Calculated properties

Task: estimate the r2SCAN meta-GGA result for Fe2Au (space group I4/mmm).
Answer: calculated density 12.29 g/cc, decomposition energy (negative if stable) 46 meV/atom, atomisation energy per atom 4.20 eV per atom and density of states at the Fermi energy 0.50 per eV per atom

Q: What does r2SCAN+U give for Co2O4Sr (space group P21/m)?
A: The V/N is 11.1 Å³/atom.